Simulation summary

Compound & Space group & System & Theory & Remark & Result & measured \\
\hline
SrCaYAgSe4 & #10 & - & r²SCAN & - & transverse speed of sound in a polycrystal 2.326 km/s; elastic Debye temperature 259.6 K & - \\
NbAu & #67 & - & PBEsol & - & volume 17.2 Å³/atom & - \\
MoAl2Cu3 & #5 & - & PBEsol & - & volume 13.3 Å³/atom & - \\
BaTa2O6 & #12 & (110) face, slab thickness = 14.3 Å & r²SCAN & - & surface energy 0.71 J/m2 & - \\
RbGaHf2O6 & #123 & - & TPSS & - & computed widest gap near the Fermi level 1.929 eV; computed gap between filled and empty levels 1.929 eV & - \\
Ti2PtPdGa2 & #187 & point defect Ge_Ga (next to 3 Pd, 2 Pt and 6 Ti), 1/12 substitution & r²SCAN & - & density of states within about 0.4 eV of the Fermi level 0.649 states/eV per atom & - \\
K4Ag2Au2Se3S & #44 & - & PBEsol & - & formation energy -0.65 eV/atom & - \\
ZrSiC2 & P3m1 & Ta substituting for Zr, 1 in 9 & r²SCAN & - & lattice constant a 3.362 Å; lattice constant c 5.408 Å; mean distance from the doped site to its 4 nearest neighbours 2.039 Å; change in volume per atom -0.969 % & - \\
Cu2RhSe4 & #10 & (001) face, slab thickness = 17.1 Å & HSE06 & - & work function 5.41 eV & - \\
Pt2NiCu2Al7 & #8 & - & PBEsol & - & formation energy -0.45 eV/atom & - \\
MoAl4 & #8 & point defect Sn_Al (site 6 of 7), 1/24 substitution & r²SCAN & - & density of states within about 0.4 eV of the Fermi level 0.279 states/eV per atom & - \\
TiSe2 & - & (001) film, about 8 Å thick, with S for the outermost Se & MGGAC & - & ionization potential 6.00 eV & - \\
As2OS2 & P1 & sheet, 1 layer & r2SCAN+rVV10 & - & computed smallest direct gap 2.058 eV & - \\
CsSrN9 & #15 & neutral point defect Ar_i, cell size N_atoms = 44 & HSEsol & - & computed widest gap near the Fermi level 5.068 eV; computed gap between filled and empty levels 5.068 eV & - \\
Sr3GeSe4 & #31 & neutral point defect O_i, cell size N_atoms = 32 & HSE06 & - & computed widest gap near the Fermi level 2.339 eV; computed gap between filled and empty levels 2.339 eV & - \\
YAsS & #62 & point defect P_S, 1/16 substitution & r2SCAN+D3(BJ) & - & largest spin moment on one atom 0.457 μB & - \\
Ba2CdS3 & Pnma & Se substituting for S (site 1 of 3), 1 in 24 & DD-RSH-CAM & - & computed widest gap near the Fermi level 3.743 eV; computed gap between filled and empty levels 3.743 eV & - \\
Sr2IrAuIn4 & #38 & (010) face, slab thickness = 4.5 Å & LDA & - & work function 3.07 eV & - \\
Ag2RuBr6 & R-3 & - & HSE06+D3(BJ) & doubtful: it includes the strain energy of another functional's geometry & formation energy -0.55 eV/atom & - \\
KNa4I5 & Immm & - & HISS & - & computed widest gap near the Fermi level 5.026 eV; computed gap between filled and empty levels 5.026 eV & - \\
Pb3Sn2S2Se3 & #160 & point defect Te_S (next to 6 Pb), 1/8 substitution & HSE06 & - & computed widest gap near the Fermi level 0.446 eV; computed gap between filled and empty levels 0.446 eV & - \\
In2GaAlP4 & #6 & neutral point defect P_i, cell size N_atoms = 32 & r2SCAN+rVV10 & - & computed widest gap near the Fermi level 0.957 eV; computed gap between filled and empty levels 0.000 eV & undoped Al0.25Ga0.25In0.5P (alloy, F-43m): band gap = 2.25 eV (disordered alloy, at direct-indirect crossover composition) \\
SrMg2PtGe & #107 & (100) face, slab thickness = 4.4 Å & PBEsol & - & surface energy 0.96 J/m2 & - \\
ZrAuIn & #216 & point defect Cd_In, 1/8 substitution & PBEsol & doubtful & net spin moment of the cell 0.364 μB; largest spin moment on one atom 0.044 μB & - \\